Calculations on Li3BaTa4O12 (Im-3, cubic) with PBEsol (remark: doubtful: the average over energy may be far from the value at the Fermi level itself, and can even change the other way) yield a N(E) within ~0.4 eV of EF of 0.137 states/eV per atom. Calculations on KAu2AsO4 (I-42m, tetragonal) with optB86b-vdW yield a N(E) within ~0.4 eV of EF of 0.233 states/eV per atom. With optPBE-vdW, we obtain for an In-for-Ga substitution in Zn2Ga (I4/mmm, tetragonal) (1 out of 9) a N(E) within ~0.4 eV of EF of 0.272 states/eV per atom. With LAK, we obtain for Ba2Bi (I4/mmm, tetragonal) a N(E) within ~0.4 eV of EF of 0.528 states/eV per atom. Calculations on MnCo4 (P-1, triclinic) with r2SCAN yield a N(E) within ~0.4 eV of EF of 0.757 states/eV per atom, a spin polarisation near the Fermi level of -56.78 % and a maximum site-projected spin moment of 3.196 μ_B. With HISS, we obtain for a neutral As vacancy in Y4GaAsS2 (P2/m) (32-atom cell) a N(E) within ~0.4 eV of EF of 0.243 states/eV per atom. With r2SCAN, we obtain for a Nb-for-Zr substitution in rock-salt ZrC (Fm-3m, cubic) (1 out of 16) a N(E) within ~0.4 eV of EF of 0.149 states/eV per atom. With SOGGA, we obtain for a neutral interstitial B atom in Mg3Ni4P4 (C2/m, monoclinic) (33-site supercell) a N(E) within ~0.4 eV of EF of 0.398 states/eV per atom.